First-principles data

Task: estimate the r²SCAN on r²SCAN+rVV10 geometries result for a surface O atom (bonded to H and 3 Y; 0.7 Å below the adsorbate-free surface's top heavy atom) beside reacted hexafluoroacetylacetone (enol) (split into C5HF6O2 (on Y) and H (on O)) on fluorinated bixbyite Y2O3(111), with 3.1 bridging F per nm² (coverage 0.52 per nm²) (remark: other products may be lower).
Answer: Bader effective charge of oxygen in the ground state -1.41 e and QTAIM charge of O in the presence of the core hole, including the hole's charge -0.87 e

Q: What does r²SCAN give for Ta on Hf's site next to a vacancy of Hf in HfZrO4 in Pc (polar orthorhombic phase, Hf and Zr in alternate (001) planes, charge -3)?
A: The Bader charge of one O atom 3.0 Å from the defect center is -1.28 e, the Bader charge of one O atom 3.1 Å from the defect center is -1.25 e, the Bader charge of one O atom 3.2 Å from the defect center is -1.24 e, the Bader charge of one Zr atom 3.2 Å from the defect center is 2.65 e, the Bader charge of one O atom 3.3 Å from the defect center is -1.26 e and the Bader charge of one O atom 3.4 Å from the defect center is -1.30 e.

Q: What does r²SCAN give for an O atom (bonded to 3 Hf at 2.03 to 2.27 Å and 1 La at 2.28 Å; bonded to the added La; 3.4 Å into the amorphous HfO2 from the electrode's outer plane) at La on Hf's site (2.7 Å into the amorphous HfO2 from the electrode's outer plane) in a stack of amorphous HfO2 between Ti3AlC(001) electrodes (remark: one small model of the interface; the stack's own moments are left out)?
A: The Bader atomic charge QB(O) in the electronic ground state is -1.35 e and the electron gain on the core-hole atom in bands within about 1 eV of the Fermi level is 0.00.

Q: What does r²SCAN give for F on O's site next to Zr on Hf's site in monoclinic HfO2 in P21/c (charge +1, on the O site with 3 Hf at 2.04 to 2.14 Å)?
A: The q_Bader(O) for one atom 3.1 Å from the defect center (lower of 2 distinct values at this distance) is -1.35 e, the net Bader charge of one oxygen atom located 3.1 Å from the center of the defect, for the higher-valued of 2 kinds of site there is -1.29 e, the q_Bader(O) averaged over 2 atoms 3.2 Å from the defect center is -1.35 e, the Bader charge of one O atom 3.6 Å from the defect center is -1.29 e, the q_Bader(O) averaged over 2 atoms 3.7 Å from the defect center is -1.33 e and the Bader charge of one O atom 3.9 Å from the defect center is -1.35 e.

Task: estimate the r²SCAN on r²SCAN+rVV10 geometries result for a surface O atom (bonded to H and Si, and to Zr of the adsorbate; level with the adsorbate-free surface's top heavy atom) beside reacted Zr(OiPr)4 (turned into C12H29O4Zr (with H from the slab, on O)) on silanol-terminated SiO2 (α-cristobalite, (101) face) with 4.9 single ≡Si–OH sites per nm² (coverage 0.61 × 10¹⁴ cm⁻²) (remark: other products may be lower).
Answer: Bader effective charge of oxygen in the ground state -1.48 e and QTAIM charge of O in the presence of the core hole, including the hole's charge -0.91 e

Task: estimate the r²SCAN on r²SCAN+rVV10 geometries result for a surface O atom (bonded to O and 3 La; 2.3 Å below the adsorbate-free surface's top heavy atom; one of 2 alike) beside reacted H2O2 (split into 2 × OH (on La)) on unfunctionalized (0001) face of hexagonal La2O3 (coverage 0.83 × 10¹⁴ cm⁻²) (remark: other products may be lower; a little less sure, as it converged slowly).
Answer: QTAIM charge of O in the presence of the core hole, including the hole's charge -0.44 e

Q: What does r²SCAN on r²SCAN+rVV10 geometries give for a surface O atom (bonded to O and 2 In; 1.2 Å below the adsorbate-free surface's top heavy atom) beside reacted F2 (split into 2 × F (on In)) on bixbyite In2O3 exposing an adsorbate-free (111) plane (coverage 0.56 × 10¹⁴ cm⁻²) (remark: other products may be lower)?
A: The Bader effective charge of oxygen in the ground state is -0.74 e.

Task: estimate the r²SCAN result for a pair made of O-site Cl and Zr-site Sc (Cl(O)–Sc(Zr)) in m-zirconium oxide (charge state +2, at the O site coordinated by 3 Zr at 2.05–2.16 Å).
Answer: Bader charge of one O atom 1.9 Å from the defect center -0.94 e, Bader charge of one O atom 2.3 Å from the defect center -1.30 e, Bader charge of one O atom 2.4 Å from the defect center -1.35 e, Bader charge of one O atom 2.8 Å from the defect center -1.21 e, Bader charge of one O atom 2.9 Å from the defect center -1.34 e and Bader charge of one Zr atom 2.9 Å from the defect center 2.63 e